First-principles data

We ran r2SCAN on Li4SeS (space group I41/amd) and found that its valence-band hole effective mass within the ab plane is 1.2 mₑ and its m*h,∥c is 1.1 mₑ.